DFT (r2SCAN) gives Cs2KPb2Cl8 (space group P-1) a V/N of 46.9 Å³/atom.
SOGGA11 predicts that Hf$_3$NbCN$_2$ (space group Imm2, orthorhombic) (-0.5% uniaxial strain along [001]) has a V/N of 13.3 Å³/atom.
DFT (PBEsol) predicts that KLaSn$_2$O$_6$ (space group I-42m, tetragonal) (+1% biaxial strain in the (001) plane) has a V/N of 13.4 Å³/atom.
SevenNet-l3i5 (machine-learned potential) predicts that VWNi8 (space group Pmmm) has a V/N of 11.4 Å³/atom.